First-principles data

Pt5AgSi in P4/mmm was studied in LDA+SOC, where its density of electronic states g(E) within roughly 0.2 eV on either side of the Fermi level equals 0.713 states/eV per atom. Within LDA, RuCu$_{2}$ in #63 is found to have a density of electronic states g(E) within roughly 0.2 eV on either side of the Fermi level of 0.955 states/eV per atom. Within r²SCAN+SOC, W$_{2}$Ru$_{3}$Ni in #8 (under biaxial strain of +2.4% in the (100) plane) is found to have a density of electronic states g(E) within roughly 0.2 eV on either side of the Fermi level of 1.042 states/eV per atom. Within LAK, Cr$_{6}$AlSi in #123 (remark: doubtful) is found to have a density of electronic states g(E) within roughly 0.2 eV on either side of the Fermi level of 0.510 states/eV per atom, a spin polarization around the Fermi energy of -95.14 % and a maximum local spin moment of 2.781 Bohr magnetons. YFe$_{2}$CoC in #123 was studied in HLE17, where its density of electronic states g(E) within roughly 0.2 eV on either side of the Fermi level equals 0.951 states/eV per atom, its spin polarization around the Fermi energy equals -81.64 % and its maximum local spin moment equals 2.609 Bohr magnetons. TiPtSe$_{2}$Te$_{2}$ in #164 was studied in v2-sregTM, where its density of electronic states g(E) within roughly 0.2 eV on either side of the Fermi level equals 0.288 states/eV per atom. Within AM05, AgRu in #166 is found to have a density of electronic states g(E) within roughly 0.2 eV on either side of the Fermi level of 1.291 states/eV per atom, an average electron speed at the Fermi level of 3.730 10⁵ m/s and a total energy with respect to the P4/mmm structure of -109.5 meV per atom. Within r²SCAN, TaRu5Al4 in P4/mmm is found to have a density of electronic states g(E) within roughly 0.2 eV on either side of the Fermi level of 0.565 states/eV per atom.